Calculated properties

CrRu$_{2}$ (space group C2/m) by r²SCAN → Cr 3d orbital occupancy per atom 4.9, barycentre of the filled part of the Cr 3d band referenced to the Fermi energy -2.12 eV, Ru 4d orbital occupancy per atom 7.2, barycentre of the filled part of the Ru 4d band referenced to the Fermi energy -3.00 eV
Ta$_{6}$Ru$_{5}$Pt (space group Immm) by r²SCAN → Ta 5d orbital occupancy per atom 3.8, barycentre of the filled part of the Ta 5d band referenced to the Fermi energy -3.11 eV, Ru 4d orbital occupancy per atom 7.3, barycentre of the filled part of the Ru 4d band referenced to the Fermi energy -3.12 eV, Pt 5d orbital occupancy per atom 8.8, barycentre of the filled part of the Pt 5d band referenced to the Fermi energy -4.46 eV